* amorphous InGaZnO4 quenched at 270 K/ps, In atom (bonded to 5 O at 2.07 to 2.33 Å) (the lower in coupling of 2 such), quenched structure 4, no defects: LAK on r2SCAN geometries (remark: such values missed their lab check, which had only other elements; a learned potential made the glass) ¹¹⁵In quadrupolar coupling constant C_Q 150 MHz
* amorphous indium gallium zinc oxide with an atomic ratio of In:Ga:Zn = 2:1:1, In atom (bonded to 5 O; 3.22 Å from the defect) at interstitial H (charge -1; as H on metal; nearest metals Zn at 1.6 Å, In at 2.1 Å, Ga at 2.7 Å, Zn at 2.8 Å and In at 3.2 Å): LAK on r2SCAN geometries (remark: such values missed their lab check, which had only other elements; a learned potential made the glass; usually not the lowest form at this charge) ¹¹⁵In quadrupolar coupling constant C_Q -165 MHz